Calculated properties

Sr3Zr2RuO9 (space group P4/mmm, no. 123), Ca_Sr center (site 1 of 2), 1 in 6 | PBEsol | density of states N(E) averaged over approximately EF ± 0.4 eV: 0.224 states/eV per atom | spin polarisation in the vicinity of the Fermi level: -10.08 % | total spin moment ms of the cell: 3.736 μ_B | largest atomic spin magnetic moment: 1.092 μ_B
MgLaZnIn (space group F-43m, no. 216) | PBEsol (remark: without LO-TO splitting) | highest-frequency Γ mode without LO–TO splitting: 181 1/cm